Calculated properties

## amorphous InGaZnO4 of low density (5.24 g/cm³), Ga atom (bonded to 5 O at 1.84 to 2.33 Å), defect-free, quenched sample 7
LAK on r²SCAN geometries results
remark: such values missed their lab check; a learned potential made the glass
gallium-71 quadrupolar coupling C_Q: 19.1 MHz

## α-cristobalite SiO2(101) with 4.9 Cl per nm², reaction aniline → NHPh* + H* (by N-H scission, opening one of the surface's Si-O bonds), 1.63 nm² cell
optB88-vdW//r²SCAN+rVV10 results
remark: r2SCAN+rVV10 missed its lab check on barriers
surface reaction barrier starting from the adsorbed state: 1.71 eV
apparent barrier (transition state vs. separated reactants): 1.17 eV

## non-crystalline Si3N4 with 4.3 surface NH2 and 4.3 surface NH per square nanometer, reaction Ru(chd)(CO)3 → RuC9H8O3(NH2)* (in which the surface's Si-N bond parts, with what it took from the surface in brackets; Ru(chd)(CO)3 = tricarbonyl(1,3-cyclohexadiene)ruthenium) at a full inhibitor layer of acetylacetone (enol) (bound by Hacac + NH2* → C5H7O2* + NH3; 3.4 per nm²), less one molecule per cell,, supercell area of 1.16 nm²
r²SCAN+rVV10 results
remark: not checked against measurements; its edge-sharing tetrahedra may be unusually reactive; one patch of a glass that a learned potential made; the slab has a lower form
ΔE_rxn (separated reactants → adsorbed products): 0.29 eV

## a-HfO2 functionalized with OH at 6.7 groups/nm², C atom (bonded to 2 H and 2 C; one of 2 alike) of intact adsorbed butanal, adsorption density 0.84 nm⁻²
HSE06 ΔSCF on r²SCAN+rVV10 geometries results
remark: not checked against measurements; one small patch, and a learned potential made the glass; a bond of the surface opens
core-level C 1s binding-energy shift (relative to C bonded to 2 H and 2 C in gaseous butanal, 1.52 and 1.52 Å from its heavy neighbours): -1.43 eV

## one Cl atom filling a monovacancy 4.6 Å beneath the Ru(10-10) surface
rev-vdW-DF2 results
remark: this method missed its lab check on pure metals
ΔE for host + HCl(g) → host with Cl replacing one Ru + ½ H2(g) + Ru(s): 4.35 eV

## surface reaction Al(C2H5)3* + Ti(CH3)Cl3* → Al(C2H5)3Cl* + Ti(CH3)Cl2* on the Al-terminated γ-TiAl(110) surface
RPBE//rev-vdW-DF2 results
remark: the saddle is only one stage's, and another may be higher; DFT didn't follow the whole path
reaction barrier referenced to the separately adsorbed reactants: 0.45 eV

## aqueous [Zr(C2H5O7P2)(OH)(H2O)4], dodecahedral, singlet, ligand bound by 3 phosphoryl O, protonated at alcohol O and phosphoryl O; ligand, in any protonation state: 1-hydroxyethane-1,1-diphosphonate
B3LYP-D4/C-PCM with no outer waters results
r(O–H) for the most positive H: 0.972 angstrom
ZPVE: 552.5 kJ mol⁻¹
CN of Zr: 8

## fully strained (unrelaxed in-plane) epitaxial Zr layer on Hf(0001)
rev-vdW-DF2 results
remark: the same calculation in r2SCAN+rVV10 missed its lab check on wetting
differential formation energy per atom of monolayer 1, unstrained bulk metal reference (wetting if negative): -0.07 eV
formation energy per atom of monolayer 2 relative to the unstrained bulk metal: 0.02 eV
formation energy per atom of monolayer 3 relative to the unstrained bulk metal: -0.01 eV
change in surface free energy from the first ML at 0 K, with the metal chemical potential set to the bulk metal: -0.13 J/m2
per-atom atomization energy of the first adsorbed monolayer, to free atoms and the bare substrate: 6.42 eV
first-monolayer subsurface energy relative to the surface overlayer, per atom (negative if burial is favoured): 0.10 eV

## LaCu4P3 (P4/nmm, #129), r2SCAN-relaxed structure
LAK + Boltzmann transport with a constant mean free path results
remark: the same calculation in r2SCAN missed its lab check
295 K Hall concentration (unsigned, from the mean Hall coefficient): 0.542 ×10²² cm⁻³
μH/λ at 295 K (mean free path λ in nm): 3.38 cm2/V·s

## bare Cu(111), reaction MoO2Cl2 → MoO2Cl* + Cl* at a full inhibitor layer of acetylacetone (enol) (bound by Hacac → C5H7O2* + ½ H2; 2.7 per nm²), 1.48 nm² cell, gas at 10 Pa
transition-state theory on r²SCAN+rVV10 results
remark: not checked against measurements; from a constrained structure, not a true saddle; the adsorbed precursor is ionized, so this holds only at about one per cell; the inhibitors move aside, over an unknown barrier; the product can fall back, so it assumes a further step that takes 1 s; the top may be a constrained point on the way into the layer; with estimated vibrations
log10(net TOF / s⁻¹) at 250 °C, without competing reactions: 4.0
log10(net TOF / s⁻¹) at 400 °C, without competing reactions: 1.8
log10(net TOF / s⁻¹) at 550 °C, without competing reactions: -0.8

## the aqueous equilibrium [Ni(C2HO4)(H2O)5]⁺ ⇌ [Ni(C2O4)(H2O)4] + H2O + H⁺, ligand, in any protonation state: oxalate
PBE0-D3(BJ)/SMD//B3LYP-D4 with no outer waters and a literature proton hydration energy results
remark: the same calculation in ωB97M-V/SMD missed its lab check; the method's mean absolute error on like measurements is 4.1 log units
acid ionization constant (pK_a) at 25 °C: -0.4

## oxygen interstitial close to the amorphous Al2O3/amorphous InGa3Zn2O8 interface, z = 1.6 Å into a-InGa3Zn2O8 (z = 0 at interface 2), nearest bonded atoms 1 O at q = +2, 2 Ga and 1 Zn at q = -2
HISS results
remark: one site in one model; shallow levels aren't counted; includes a wider rearrangement of the stack
preferred charge state for a Fermi level at the valence band top of amorphous InGa3Zn2O8: 2 e
stable charge state with the Fermi level at the conduction band minimum of a-InGa3Zn2O8: -2 e

## adsorbed MoO2 on Mo(321) with preadsorbed Si at 16.2 atoms/nm², A = 1.11 nm²
rev-vdW-DF2 results
remark: the surface itself rearranges
Bader charge on the adsorbate (net): -2.69 e
adsorption-induced work function change: -0.09 eV
highest adsorbate normal-mode frequency (harmonic approximation): 609 cm^-1

## gas-phase reaction e + MoH5 → MoH4⁺ + H + 2e with rearrangement of the fragment ion
ωB97M-V//ωB97X-D3(BJ) results
remark: not checked against measurements
thermochemical threshold at 0 K: 10.00 eV

## ScRu2 (P63/mmc, #194)
DFT (r2SCAN) results
remark: not checked against measurements
squared Drude plasma frequency (ħω_p)² along a: 13.6 eV²
cc component of the squared intraband plasma frequency, (ħω_p,cc)²: 23.9 eV²

## rutile SnO2, O-site N, net charge -1 e
DFT-PBEsol results
separation between the nitrogen atom and each of its 3 nearest tin atoms: 2.02 angstrom
longitudinal force constant ΦL(N–Sn) for the 3 Sn atoms nearest to N: 13.3 eV/Å²
distance between N and its nearest O neighbour: 2.67 angstrom
spring constant for stretching between nitrogen and the closest oxygen atom: 4.4 eV/Å²

## TaN (Fm-3m), randomly placed H atoms on N sites, 12.0 per 100 lattice sites, or 24% of the N sites, atoms at rest, averaged over directions
PBEsol + Kubo-Greenwood results
remark: not checked against measurements; the perfect host distorts too; part may come from the host's own distortion
ρ0: 132 micro-ohm cm
ρ_res/c (c = defect concentration): 11 μΩ cm per % of sites

## BPSG with an atomic ratio B:P:Si = 3:2:14 (modeled as Si28B6P4O75), one NH3 molecule, most stable site in a single supercell, center 2.04 Å from the nearest unperturbed host atom, shortest guest–host distance d(N–B) = 1.61 Å, static
r²SCAN+rVV10 results
remark: the glass is a bond-switching model
Bader charge q_mol of the molecule: 0.05 e
greatest distance between bonded atoms of the molecule: 1.035 angstrom
largest single-atom displacement of the glass network: 0.38 angstrom
ΔE_strain of the amorphous host: 1.56 eV

## Si(111) whose top-layer Si atoms each carry one H, etch step (*Si)SiHF2 → *SiH + SiF2(g) (SiF2 leaving), cell area 1.15 nm²
ωB97M-V//r²SCAN+rVV10 results
remark: r2SCAN+rVV10 missed its lab check on barriers
activation energy Ea: 2.36 eV
reverse barrier from the adsorbed products: 1.02 eV

## C (Fd-3m), Mo on C's site, net spin 0 μB at charge +2 and 1 μB at charge +1
DD-r²SCAN results
remark: such values missed their lab check
Eem for electron capture at q = +2 (vertical, if radiative): 4.78 eV
vertical absorption energy for exciting a valence band electron to the defect at charge +2: 0.81 eV

## aqueous [Ga(C4H5O6)(H2O)5]²⁺, octahedral, singlet, ligand bound by 1 carboxyl O, protonated at alcohol O ×2 and carboxyl O; ligand, in any protonation state: L-tartrate
B3LYP-D4/C-PCM with 12 explicit outer waters results
average Ga–O(carboxyl) bond length: 1.982 angstrom
mean gallium–oxygen distance for inner-sphere water ligands: 2.001 angstrom
number of solute–outer water hydrogen bonds with the solute as donor: 10
number of hydrogen bonds donated to the solute by outer-shell water molecules: 2

## Cu2O (Pn-3m, #224), Ru interstitial, best-case growth conditions for incorporation, μ_Ru = -0.45 eV with the elemental standard state as zero
r²SCAN with HSE06 band edges results
remark: a lower state may be missing; the defect may not keep this charge in a larger cell; not checked against measurements
defect formation energy at the valence band maximum (q = -2): 8.06 eV
defect formation energy at the valence band maximum (q = -3): 10.72 eV

## amorphous In-Ga-Zn oxide (In:Ga:Zn = 2:2:1), O atom (bonded to 1 In, 2 Ga and 1 Zn; 3.42 Å from the defect) at interstitial H (charge +1; as a hydroxyl; nearest metals Ga at 2.2 Å, Ga at 2.5 Å, Ga at 2.7 Å, In at 2.8 Å and Ga at 3.3 Å)
HSE06 on r²SCAN geometries results
remark: such values missed their lab check; a learned potential made the glass
electric quadrupole coupling constant C_Q of the O-17 nucleus: 4.98 MHz

## Ni3Sn (Pmmn, #59), (011)-oriented top face, current direction [100], single-crystalline, specularity p = 0, a axis shorter than b
r²SCAN + a Boltzmann size-effect model results
remark: not checked against measurements; its bulk resistivity comes from a calculation that missed its lab check
electrical resistivity at T = 295 K for a square cross-section interconnect line with 5 nm width: 23.2 micro-ohm cm
electrical resistivity at T = 295 K for a square cross-section interconnect line with 10 nm width: 15.0 micro-ohm cm
electrical resistivity at T = 295 K for a square cross-section interconnect line with 20 nm width: 10.8 micro-ohm cm